formula	symmetry	case	functional	remark	result
NH4LuP2O7	P21/c	-	r²SCAN shifted to the HSE06 gap	-	zero-frequency electronic refractive index 1.57; optical permittivity ε_opt 2.46; refractive index at a wavelength of 589 nm 1.58; long-wavelength birefringence 0.016; birefringence at a wavelength of 589 nm 0.017; V-number 75
aminopyrine	P21	-	r²SCAN+rVV10	-	shortest C–H distance 1.08 Å; shortest C–N distance 1.31 Å; shortest C–O distance 1.42 Å
Cs2CoPd2Se4	Fmmm	-	HSE06	-	theoretical Eg (direct) 1.88 eV
Ca3Mg4Sn4	Immm	-	r2SCAN	-	bulk modulus B 45 GPa
LaRhPdIn	P-3m1	-	r2SCAN	-	E_f -0.77 eV atom⁻¹
MgCo2Ga3	Cmcm	-	r2SCAN	-	magnetic moment per atom 0.00 μ_B/atom
iron(II) niobate	P42/mnm	-	r²SCAN+U	-	main component Vzz of the EFG tensor at Fe 17.4 ×10²¹ V/m²; EFG asymmetry parameter η at the Fe site 0.33; main component Vzz of the EFG tensor at Nb 2.21 ×10²¹ V/m²; EFG asymmetry parameter η at the Nb site 0.30; size of the Nb NMR quadrupolar coupling CQ 17.1 MHz; highest nuclear quadrupole resonance frequency of niobium 2.83 MHz
Tl2PbBr4	Pbam	-	r²SCAN+rVV10	-	thallium 6s occupation number per atom 2.0; Tl 6s-band center vs. VBM (occupied states) -3.56 eV; thallium 6p occupation number per atom 0.8; lead 6s occupation number per atom 2.0; Pb 6s-band center vs. VBM (occupied states) -6.57 eV; lead 6p occupation number per atom 1.4
Cu2Ti3W(PO4)6	P1	-	r²SCAN+U	-	effective electron mass at 13° to the [10−1] direction 24 m₀
LiTl2AgS4	I-4	-	r²SCAN+rVV10	-	effective mass of conduction electrons within the a–b plane 0.15 m₀; effective electron mass in the c direction 0.17 m₀
MnPd6Ag	P4/mmm	-	r2SCAN	-	11 component of the elastic stiffness tensor in Voigt notation 196 GPa; 12 component of the elastic stiffness tensor in Voigt notation 144 GPa; 13 component of the elastic stiffness tensor in Voigt notation 140 GPa; 33 component of the elastic stiffness tensor in Voigt notation 199 GPa; 44 component of the elastic stiffness tensor in Voigt notation 70.3 GPa; 66 component of the elastic stiffness tensor in Voigt notation 77.1 GPa
Hf4FeGa3	Pmm2	-	r2SCAN	-	modulus of the Fe atomic spin moment with SO coupling 1.96 μ_B
Sr3Ag2Al4	C2/m	-	r2SCAN	-	silver 4d occupation number per atom 9.8; silver 4d band centre (filled states only, Fermi level at zero) -5.34 eV; aluminum 3p occupation number per atom 2.7; aluminum 3p band centre (filled states only, Fermi level at zero) -1.89 eV
Tl3SbSe3	P213	-	r²SCAN+rVV10	-	shear modulus of elasticity 10.5 GPa; E-modulus 27.5 GPa; Poisson's ratio ν 0.31; theoretical density 7.65 g/cm^3; B 24.5 GPa; universal elastic anisotropy index 0.53
Au3InBi	P21/m	-	r2SCAN	-	imaginary part of the dielectric constant due to interband transitions at 0.5 eV 108; imaginary part of the dielectric constant due to interband transitions at 0.75 eV 74; imaginary part of the dielectric constant due to interband transitions at 1 eV 54; imaginary part of the dielectric constant due to interband transitions at 1.25 eV 41; imaginary part of the dielectric constant due to interband transitions at 1.5 eV 33; imaginary part of the dielectric constant due to interband transitions at 2 eV 23
Ca3Ni2Pd7	R-3m	-	r2SCAN	-	E_f -0.48 eV atom⁻¹
SmFeC2	Amm2	-	r2SCAN	4f moments left out	slope of ln(magnetic moment) vs. ln(volume) 1.31; B 143 GPa
La6NiBi2	P-62m	-	r²SCAN+rVV10	-	average volume per atom 31.7 Å3/atom
Sc4PtCu3	P4/mmm	-	r2SCAN	-	plasma energy 4.80 eV; square root of the mean-square Fermi velocity 4.88 ×10⁵ m/s; ρ0 × λ 10.8 ×10⁻¹⁶ Ω m²; smallest principal plasma frequency 4.71 eV; maximum plasma energy ħω_p 4.84 eV; electrical resistivity times electron mean free path (ρ·λ) for transport along the best axis 10.6 ×10⁻¹⁶ Ω m²
PbBiSbO6	P-31c	-	r2SCAN	-	effective mass of conduction electrons within the a–b plane 0.47 m₀; effective electron mass in the c direction 0.58 m₀
BaCaFeSe3	Cmcm	-	r²SCAN+rVV10	-	E_hull 54 meV/atom; E_coh per atom 4.58 eV atom⁻¹; theoretical density 4.83 g/cm^3
LaRu2SiC	Cmcm	99Ru nuclear gamma resonance (NGR) spectrum	r2SCAN	-	δIS (Ru, rel. to Ru metal) -0.16 mm/s; quadrupole coupling eQV_zz at the Ru site -0.56 mm/s; main component Vzz of the EFG tensor at Ru -7.20 ×10²¹ V/m²; EFG asymmetry parameter η at the Ru site 0.52
Sr2NiRh3Sb4	P-4m2	-	r2SCAN	-	reflectivity for light of wavelength 450 nm 36 %; reflectivity for light of wavelength 550 nm 46 %; reflectivity for light of wavelength 633 nm 50 %; reflectivity for light of wavelength 650 nm 52 %
MgCrF5	P21/c	-	r²SCAN+U	-	density of states effective mass for electrons 6.8 m₀; effective density of states at the conduction band edge at 300 K 4.5e+20 cm^-3; CB1–CB2 separation within the CBM spin channel 0.00 eV; energy separation to the opposite-spin conduction band minimum 1.28 eV; hole effective mass mp* 11 m₀; m*_DOS,h 6.6 m₀
Ti4AlPN2	P-6m2	-	r2SCAN	-	imaginary part of the dielectric constant due to interband transitions at 0.5 eV 62; imaginary part of the dielectric constant due to interband transitions at 0.75 eV 44; imaginary part of the dielectric constant due to interband transitions at 1 eV 38; imaginary part of the dielectric constant due to interband transitions at 1.25 eV 30; imaginary part of the dielectric constant due to interband transitions at 1.5 eV 25; imaginary part of the dielectric constant due to interband transitions at 2 eV 22
Ca6Br5Cl7	Amm2	-	HSE06	-	theoretical Eg (direct) 6.24 eV; theoretical band gap in the presence of spin-orbit coupling 6.21 eV
barium aluminum tantalate	Fm-3m	-	r²SCAN + spin-orbit coupling	-	band gap Eg including spin-orbit coupling (r2SCAN) 4.03 eV
La2ScSn2	P4/mbm	-	r2SCAN	-	slope of ln(magnetic moment) vs. ln(volume) 2.03; B 61.0 GPa
C10H10MnN8O6	P-1	-	r²SCAN+rVV10	-	nitrogen 2p occupation number per atom 3.0; N 2p-band center vs. VBM (occupied states) -5.40 eV; hydrogen 1s occupation number per atom 0.5; H 1s-band center vs. VBM (occupied states) -7.77 eV
CsTlGeI4	I4mm	-	r²SCAN+rVV10 shifted to the HSE06 gap	-	theoretical absorption onset relative to the band gap 0.01 eV; absorption threshold for vertical transitions at α = 10 μm⁻¹ 1.75 eV; direct contribution to the absorption coefficient at 589 nm 15 per μm; ideal solar conversion efficiency of a 0.5 micron thick PV cell without phonon-assisted absorption 32.6 %
Rb3Pb4F12	Im-3	-	r2SCAN	-	DOS at the Fermi level 0.16 per eV per atom
Bi4O3(BO3)2	P21/c	-	r²SCAN shifted to the HSE06 gap + spin-orbit coupling	-	RI at 589 nm (along b) 2.33; refractive index (589 nm, 40° from c) 2.36; refractive index at 589 nm in a direction 41° from the a axis 2.37